tetragonal ScZrRh2 in P4/mmm, Ti_Sc center, substituted fraction x = 1/8 by r2SCAN -> lattice parameter a 4.628 angstrom, unit-cell parameter c 3.186 angstrom, average nearest-neighbor distance at the 8-coordinate dopant site 2.730 angstrom, relative variation of the volume per atom -0.591 %
D022 TiAl3 in I4/mmm, vanadium atom occupying a Ti lattice site, substituted fraction x = 1/9 by PBEsol -> lattice parameter a 3.805 angstrom, unit-cell parameter c 8.531 angstrom, average nearest-neighbor distance at the 12-coordinate dopant site 2.784 angstrom, relative variation of the volume per atom -0.846 %
TiIrZn2 in F-43m by r2SCAN -> lattice parameter a 6.111 angstrom
triclinic TaW in P-1 by r2SCAN -> lattice parameter a 5.364 angstrom, unit-cell edge length b 5.594 angstrom, unit-cell parameter c 9.511 angstrom
trigonal Y3Se2 in P-3m1, Cl_Se center, substituted fraction x = 1/14 by r2SCAN -> lattice parameter a 3.903 angstrom, unit-cell parameter c 10.02 angstrom, average nearest-neighbor distance at the 6-coordinate dopant site 2.950 angstrom, relative variation of the volume per atom -0.402 %
hexagonal Hf4ZnGaN2 in P-6m2, Co_Zn center, substituted fraction x = 1/4 by r2SCAN -> lattice parameter a 3.211 angstrom, unit-cell parameter c 13.67 angstrom, average nearest-neighbor distance at the 12-coordinate dopant site 2.987 angstrom, relative variation of the volume per atom -1.143 %
orthorhombic Cu3PS2Se2 in Pmn2_1, Te_Se center (site 1 of 2), substituted fraction x = 1/8 by r2SCAN -> lattice parameter a 7.403 angstrom, unit-cell edge length b 6.557 angstrom, unit-cell parameter c 6.263 angstrom, average nearest-neighbor distance at the 4-coordinate dopant site 2.517 angstrom, relative variation of the volume per atom 1.586 %
Sc5HfN4, (100)-oriented film, ≈13-Å-thick layer, indices in the ordered crystal's lattice basis by PBEsol -> lattice parameter a 3.181 angstrom, unit-cell edge length b 6.398 angstrom, average nearest-neighbor distance 2.185 angstrom, vertical distance between the top and bottom atoms 11.18 angstrom
tetragonal ErPdAsP in P4/nmm by PBEsol -> lattice parameter a 3.889 angstrom, unit-cell parameter c 9.464 angstrom, density ρ 8.806 g cm⁻³, average nearest-neighbor distance 2.647 angstrom, smallest interatomic separation 2.459 angstrom
rhombohedral Nb2WTiC4 in R3m by r2SCAN -> lattice parameter a 3.118 angstrom, unit-cell parameter c 30.60 angstrom
monoclinic Nb5GaSn2 in C2/c by r2SCAN -> lattice parameter a 11.85 angstrom, unit-cell edge length b 10.68 angstrom, unit-cell parameter c 5.153 angstrom, density ρ 8.729 g cm⁻³, average nearest-neighbor distance 2.730 angstrom, angle β between the conventional lattice vectors a and c 115.8 deg
NbNi9Si2 in P4/mmm by r2SCAN -> lattice parameter a 3.543 angstrom, unit-cell parameter c 10.48 angstrom
tetragonal ordered Hf0.6Zr0.4N in I4/mmm by r2SCAN -> lattice parameter a 3.216 angstrom, unit-cell parameter c 22.77 angstrom
TaSSe, 2D sheet by r2SCAN -> lattice parameter a 3.405 angstrom, vertical distance between the top and bottom atoms 3.203 angstrom
monoclinic Mg3SeTe2 in Cc by HSE06 -> lattice parameter a 7.702 angstrom, unit-cell edge length b 13.35 angstrom, unit-cell parameter c 7.689 angstrom, density ρ 3.624 g cm⁻³, average nearest-neighbor distance 2.658 angstrom, angle β between the conventional lattice vectors a and c 109.3 deg
monoclinic ordered Ga0.25Al0.75N in Cc, Ge_Ga center, substituted fraction x = 1/4 by r2SCAN -> lattice parameter a 10.79 angstrom, unit-cell edge length b 6.229 angstrom, unit-cell parameter c 5.385 angstrom, average nearest-neighbor distance at the 4-coordinate dopant site 1.901 angstrom, relative variation of the volume per atom 0.029 %
WRh3 in P63/mmc by r2SCAN -> lattice parameter a 5.464 angstrom, unit-cell parameter c 4.344 angstrom; vs expt.: a = 5.453, c = 4.35 Å (MgCd3 type, ordered by annealing at 1200 C, X-ray diffraction)
rhombohedral CaSnO3 in R-3, Lu_Ca center, dopant: Lu, 12.5% by r2SCAN -> lattice parameter a 5.537 angstrom, unit-cell parameter c 15.17 angstrom, average nearest-neighbor distance at the 6-coordinate dopant site 2.267 angstrom, relative variation of the volume per atom 0.402 %
trigonal Ti6N2O in P-31m, Bi_Ti center, dopant: Bi, 16.7% by r2SCAN -> lattice parameter a 5.171 angstrom, unit-cell parameter c 5.572 angstrom, average nearest-neighbor distance at the 3-coordinate dopant site 2.792 angstrom, relative variation of the volume per atom 17.02 %
tetragonal SrRuRhP2 in I-4m2 by r2SCAN -> lattice parameter a 3.964 angstrom, unit-cell parameter c 11.82 angstrom, density ρ 6.324 g cm⁻³, average nearest-neighbor distance 2.520 angstrom, smallest interatomic separation 2.325 angstrom
tetragonal SrPtCuAs2 in P4/nmm by r2SCAN -> lattice parameter a 4.396 angstrom, unit-cell parameter c 10.10 angstrom
tetragonal BeAg2GeO4 in I-4, Mg_Ag center (site 2 of 2), substituted fraction x = 1/8 by r2SCAN -> lattice parameter a 4.916 angstrom, unit-cell parameter c 7.721 angstrom, average nearest-neighbor distance at the 4-coordinate dopant site 2.151 angstrom, relative variation of the volume per atom -1.210 %
tetragonal CaMgAu2 in P4/mmm by r2SCAN -> lattice parameter a 3.438 angstrom, unit-cell parameter c 6.916 angstrom, density ρ 9.311 g cm⁻³, average nearest-neighbor distance 2.923 angstrom, smallest interatomic separation 2.856 angstrom
BaMgAgGe2 in I-4m2 by r2SCAN -> lattice parameter a 4.584 angstrom, unit-cell parameter c 11.24 angstrom
alpha-Sn in Fd-3m, Cr_Sn center, substituted fraction x = 1/32 by r2SCAN -> lattice parameter a 6.549 angstrom, average nearest-neighbor distance at the 4-coordinate dopant site 2.718 angstrom, relative variation of the volume per atom -0.845 %
Cu2CdGeTe4 in I-42m, Tl substituting for Cd, 1 in 4 by r2SCAN -> lattice parameter a 6.231 angstrom, unit-cell parameter c 11.97 angstrom, average nearest-neighbor distance at the 4-coordinate dopant site 2.983 angstrom, relative variation of the volume per atom 1.402 %
monoclinic Au2AgTe4 in C2/c by r2SCAN -> lattice parameter a 10.38 angstrom, unit-cell edge length b 14.32 angstrom, unit-cell parameter c 7.340 angstrom
orthorhombic WCoPt in Imm2 by r2SCAN -> lattice parameter a 2.702 angstrom, unit-cell edge length b 3.702 angstrom, unit-cell parameter c 8.181 angstrom, density ρ 17.77 g cm⁻³, average nearest-neighbor distance 2.610 angstrom, smallest interatomic separation 2.598 angstrom
monoclinic CaHOAt in C2/m by PBEsol -> lattice parameter a 12.22 angstrom, unit-cell edge length b 4.146 angstrom, unit-cell parameter c 7.201 angstrom
LiNiSO4F in P-1, Pb substituting for Li, 1 in 4 by r2SCAN -> lattice parameter a 5.233 angstrom, unit-cell edge length b 5.590 angstrom, unit-cell parameter c 7.162 angstrom, average nearest-neighbor distance at the 4-coordinate dopant site 2.488 angstrom, relative variation of the volume per atom 6.657 %
NbIrNiZn in I-4m2, Li substituting for Ni, 1 in 8 by r2SCAN -> lattice parameter a 3.935 angstrom, unit-cell parameter c 7.223 angstrom, average nearest-neighbor distance at the 12-coordinate dopant site 2.724 angstrom, relative variation of the volume per atom 0.504 %
tetragonal AgIn5 in I4/mcm, Pb_In center (9-fold site), substituted fraction x = 1/20 by r2SCAN -> lattice parameter a 7.209 angstrom, unit-cell parameter c 11.64 angstrom, average nearest-neighbor distance at the 9-coordinate dopant site 3.257 angstrom, relative variation of the volume per atom 0.678 %